Calculated properties

compound & symmetry & case & theory & remark & γ$_{surf}$ [J/m2] \\
\hline
AgGa$_{2}$Rh$_{2}$(1 0 0) slab & P4/mbm, tetragonal & film 3.5 angstroms in thickness & HSE06 & doubtful: it includes the strain energy of another functional's geometry & 1.62 \\
Sc4PdNi2Zn & R-3m & (10-10) surface, 5.2 Å film & HSE06 & doubtful: it includes the strain energy of another functional's geometry & 1.44 \\
Ga5PAs4 & Imm2 & (100) surface, 6.0 Å film & PBEsol+D3(BJ) & doubtful: it includes the strain energy of another functional's geometry & 1.08 \\
KLaNaNbO$_{5}$(1 0 0) slab & P4/nmm, tetragonal & film 5.8 angstroms in thickness & PBEsol & - & 0.80 \\
Sr6Rh2Ag & P-31m & (10-11) surface, 9.5 Å film & PET-OMat-S (machine-learned potential) & - & 0.35 \\
AgCu$_{2}$Pt(11$\bar{2}$0) slab & R$\bar{3}$m, rhombohedral & film 4.1 angstroms in thickness & PBEsol & - & 1.82 \\
monoclinic Ce₂AuP₂O & C2/m, no. 12 & (110) slab, 3.9 Å slab & optPBE-vdW & doubtful: it includes the strain energy of another functional's geometry & 1.02 \\
N$_{4}$Nb$_{3}$V(11$\bar{2}$0) slab & P3m1, trigonal & film 7.8 angstroms in thickness & HSE06 & doubtful: it includes the strain energy of another functional's geometry & 1.29 \\